Simulation summary

We ran r2SCAN+rVV10 on rescaled rev-vdW-DF2 geometries on subsurface interstitial N under the Nb(110) surface (1.6 N atoms/nm², most stable site 2.15 to 4.3 Å deep) (remark: the same calculation in rev-vdW-DF2 missed its lab check on pure metals) and found that its solution energy of nitrogen with respect to gaseous NH₃ less 3/2 H₂ (exothermic negative) is -1.96 eV and its relative energy vs. surface N is 0.04 eV.
We ran RPBE on rescaled rev-vdW-DF2 geometries on subsurface interstitial S under the Si-terminated C49-TiSi2(021) surface (axes a < c < b, 1.2 S atoms/nm², most stable site 2.37 to 4.73 Å deep) (remark: the same calculation in rev-vdW-DF2 missed its lab check on pure metals; the real surface would probably be partly covered by its own adatoms; metastable, as a structure with a displaced host atom lies over 1 eV lower) and found that its absorption energy (μ_S = E(H₂S) − E(H₂), gas-phase references, exothermic negative) is 4.95 eV and its relative energy vs. surface S is 6.42 eV.